Simulation summary

When Nb<sub>2</sub>TiC<sub>3</sub> in Immm is calculated with r2SCAN+SOC, the volume per atom is 10.9 Å^3/atom.

We ran DFT-PBEsol on Hf<sub>2</sub>Au<sub>2</sub>InGa in P-4m2 and found that its volume per atom is 20.8 Å^3/atom.